InGaZnO₄ with an amorphous structure, O atom (bonded to 2 Ga and 1 Zn; 2.66 Å from the defect) at interstitial H (charge -1; as H on metal; nearest metals Zn at 1.6 Å, In at 2.0 Å, Zn at 2.5 Å, Zn at 2.5 Å and Ga at 3.0 Å) / r2SCAN (remark: such values missed their lab check; a learned potential made the glass; usually not the lowest form at this charge) / quadrupole coupling C_Q of ¹⁷O: 4.20 MHz / field-gradient asymmetry η: 0.84